First-principles data

Crystal; Space group; System; Theory; Result
cubic cobalt distannide (CoSn2); Fm-3m, cubic; -; PBEsol+DMFT; "largest long-lived d-shell local moment in the paramagnetic state 0.122 μB; largest instantaneous d-electron local moment 1.336 μB; quasiparticle mass enhancement 1/Z 1.246"
tetragonal GaRh3; I4/mmm, tetragonal; -; PBEsol+DMFT; "largest long-lived d-shell local moment in the paramagnetic state 0.117 μB; largest instantaneous d-electron local moment 1.283 μB; quasiparticle mass enhancement 1/Z 1.182"
CoPt3; C2/m; +2.4% biaxial strain in the (001) plane; PBEsol+DMFT; "largest long-lived d-shell local moment in the paramagnetic state 1.796 μB; largest instantaneous d-electron local moment 1.983 μB"
cubic FeGaRhZr; F-43m, cubic; -0.75% equibiaxial strain in (001); PBEsol+DMFT; "largest long-lived d-shell local moment in the paramagnetic state 0.226 μB; largest instantaneous d-electron local moment 1.720 μB; quasiparticle mass enhancement 1/Z 1.453"
La4NiPt3Si4; C2; at 1.5 GPa; PBEsol+DMFT; "largest long-lived d-shell local moment in the paramagnetic state 0.068 μB; largest instantaneous d-electron local moment 1.000 μB; quasiparticle mass enhancement 1/Z 1.035"
Y3Ru2In; P4/mmm; +2% biaxial strain in the (110) plane, other dimensions held; PBEsol+DMFT; "largest long-lived d-shell local moment in the paramagnetic state 0.054 μB; largest instantaneous d-electron local moment 1.464 μB; quasiparticle mass enhancement 1/Z 1.086"
orthorhombic La2NiZn; Amm2, orthorhombic; -1.5% equibiaxial strain in (001); PBEsol+DMFT; "largest long-lived d-shell local moment in the paramagnetic state 0.035 μB; largest instantaneous d-electron local moment 1.012 μB; quasiparticle mass enhancement 1/Z 1.056"
orthorhombic vanadium(III) oxide bromide (VOBr); Pmmn, orthorhombic; -; PBEsol+DMFT; "largest long-lived d-shell local moment in the paramagnetic state 1.978 μB; largest instantaneous d-electron local moment 2.185 μB"
tetragonal AgMn2Ni3; P4/mmm, tetragonal; -; PBEsol+DMFT; "largest long-lived d-shell local moment in the paramagnetic state 3.493 μB; largest instantaneous d-electron local moment 3.655 μB"
hexagonal Ge2RhSi3Zr3; P-62m, hexagonal; -; PBEsol+DMFT; "largest long-lived d-shell local moment in the paramagnetic state 0.043 μB; largest instantaneous d-electron local moment 1.161 μB; quasiparticle mass enhancement 1/Z 1.010"
tetragonal CuNV2Zr; P4/mmm, tetragonal; same cell size and shape as ZrTi2CuN; PBEsol+DMFT; "largest long-lived d-shell local moment in the paramagnetic state 0.997 μB; largest instantaneous d-electron local moment 2.142 μB; quasiparticle mass enhancement 1/Z 2.171"
Ti4NbCo5; P4/mmm; at 3 GPa; PBEsol+DMFT; "largest long-lived d-shell local moment in the paramagnetic state 0.602 μB; largest instantaneous d-electron local moment 1.762 μB; quasiparticle mass enhancement 1/Z 1.741"
SrCu3O4; Cmmm; -1% uniaxial strain along [010]; PBEsol+DMFT; "largest long-lived d-shell local moment in the paramagnetic state 0.468 μB; largest instantaneous d-electron local moment 0.910 μB; quasiparticle mass enhancement 1/Z 3.445"
tetragonal MnTa2; I4/mcm, tetragonal; -; PBEsol+DMFT; "largest long-lived d-shell local moment in the paramagnetic state 0.661 μB; largest instantaneous d-electron local moment 2.083 μB; quasiparticle mass enhancement 1/Z 1.394"
tetragonal Co2CuTi3; P4/mmm, tetragonal; -; PBEsol+DMFT; "largest long-lived d-shell local moment in the paramagnetic state 0.425 μB; largest instantaneous d-electron local moment 1.655 μB; quasiparticle mass enhancement 1/Z 1.488"
orthorhombic BiFeO4; Cmmm, orthorhombic; -; PBEsol+DMFT; "largest long-lived d-shell local moment in the paramagnetic state 4.659 μB; largest instantaneous d-electron local moment 4.693 μB"
orthorhombic C2Co2LuY; Fmmm, orthorhombic; -; PBEsol+DMFT; "largest long-lived d-shell local moment in the paramagnetic state 0.651 μB; largest instantaneous d-electron local moment 1.538 μB; quasiparticle mass enhancement 1/Z 2.126"
monoclinic Co2Fe3Ni; C2/m, monoclinic; -; PBEsol+DMFT; "largest long-lived d-shell local moment in the paramagnetic state 2.138 μB; largest instantaneous d-electron local moment 2.529 μB"
monoclinic nickel trialuminide (NiAl3); C2/m, monoclinic; uniaxial strain ∥ [100]: -1%; PBEsol+DMFT; "largest long-lived d-shell local moment in the paramagnetic state 0.058 μB; largest instantaneous d-electron local moment 0.969 μB; quasiparticle mass enhancement 1/Z 1.111"
ZrPdSn; F-43m; -; PBEsol+DMFT; "largest long-lived d-shell local moment in the paramagnetic state 0.006 μB; largest instantaneous d-electron local moment 0.806 μB"
orthorhombic O4PtRu; Cmmm, orthorhombic; -1.2% equibiaxial strain in (001); PBEsol+DMFT; "largest long-lived d-shell local moment in the paramagnetic state 1.198 μB; largest instantaneous d-electron local moment 1.809 μB"
tetragonal vanadium(IV) sulfide (VS2); P4_2/mnm, tetragonal; -; PBEsol+DMFT; "largest long-lived d-shell local moment in the paramagnetic state 0.403 μB; largest instantaneous d-electron local moment 1.828 μB; quasiparticle mass enhancement 1/Z 1.406"
PdAu; P-3m1; -; PBEsol+DMFT; "largest long-lived d-shell local moment in the paramagnetic state 0.075 μB; largest instantaneous d-electron local moment 0.644 μB; quasiparticle mass enhancement 1/Z 1.122"
monoclinic Br4MgV; P2/m, monoclinic; -; PBEsol+DMFT; "largest long-lived d-shell local moment in the paramagnetic state 2.989 μB; largest instantaneous d-electron local moment 3.072 μB"
NiPt; Pm-3m; -; PBEsol+DMFT; "largest long-lived d-shell local moment in the paramagnetic state 0.330 μB; largest instantaneous d-electron local moment 1.068 μB; quasiparticle mass enhancement 1/Z 1.528"
Sr2FeAgO6; R-3; -; PBEsol+DMFT; "largest long-lived d-shell local moment in the paramagnetic state 3.177 μB; largest instantaneous d-electron local moment 3.407 μB"
cubic RuTeTi; F-43m, cubic; -; PBEsol+DMFT; "largest long-lived d-shell local moment in the paramagnetic state 0.053 μB; largest instantaneous d-electron local moment 1.555 μB"
RuPt; P4/mmm; -; PBEsol+DMFT; "largest long-lived d-shell local moment in the paramagnetic state 0.251 μB; largest instantaneous d-electron local moment 1.617 μB; quasiparticle mass enhancement 1/Z 1.200"
rhombohedral BaLa2Mn; R3m, rhombohedral; -; PBEsol+DMFT; "largest long-lived d-shell local moment in the paramagnetic state 2.375 μB; largest instantaneous d-electron local moment 2.871 μB"
B1 columbium carbide; -; biaxially strained by +2% in the (110) plane, cell otherwise fixed; PBEsol+DMFT; "largest long-lived d-shell local moment in the paramagnetic state 0.055 μB; largest instantaneous d-electron local moment 1.656 μB; quasiparticle mass enhancement 1/Z 1.062"
corundum-type divanadium trioxide; -; +2.4% strain along [0001], no Poisson relaxation; PBEsol+DMFT; "largest long-lived d-shell local moment in the paramagnetic state 1.658 μB; largest instantaneous d-electron local moment 2.073 μB; quasiparticle mass enhancement 1/Z 5.075"
trigonal AuIn2Pd; P-3m1, trigonal; +1.5% equibiaxial strain in (0001); PBEsol+DMFT; "largest long-lived d-shell local moment in the paramagnetic state 0.000 μB; largest instantaneous d-electron local moment 0.679 μB; quasiparticle mass enhancement 1/Z 1.004"